vdW-DF2 run on Ni2ScP2 (space group I4/mmm), Sc_{Ni}^{0}, 25-site supercell finished: density of states N(E) averaged over approximately EF ± 0.4 eV = 0.422 states/eV per atom
r²SCAN run on (010) Ni3CoFe2 surface (space group Cmmm), thickness t = 5.2 Å finished: γ_surf = 2.55 J m-2
r²SCAN run on RuPdZnGa (space group F-43m), neutral Zn-on-Ga antisite, 32-atom cell finished: density of states N(E) averaged over approximately EF ± 0.4 eV = 0.379 states/eV per atom
r²SCAN run on Co2Ni3Al3 (space group Amm2) finished: magnetic moment = 0.29 μB per atom